r²SCAN with semicore states predicts that an O atom (bonded to 1 Ga and 2 Zn at 1.84 to 1.95 Å) in amorphous In-Ga-Zn-O (In:Ga:Zn = 1:1:4) (pristine, quenched model 3) (remark: such values missed their lab check; a learned potential made the glass) has an electric quadrupole coupling constant C_Q of the O-17 nucleus of 4.71 MHz.